Calculated properties

When Ti7Sn (I4/mmm, No. 139) is calculated with MACE-MPA-0 (machine-learned potential) (remark: without LO-TO splitting), the top zone-centre optical mode is 233 cm⁻¹.
We ran HSEsol on W4AlGeC2 (P-6m2, No. 187) (remark: without LO-TO splitting) and found that its top zone-centre optical mode is 648 cm⁻¹.
We ran DFT (r2SCAN) on marcasite iron ditelluride (Pnnm, No. 58) (remark: without LO-TO splitting) and found that its top zone-centre optical mode is 270 cm⁻¹.
When Rh5Al3 (Cmmm) is calculated with PET-MAD-S 1.6 (machine-learned potential) (remark: without LO-TO splitting), the top zone-centre optical mode is 385 cm⁻¹.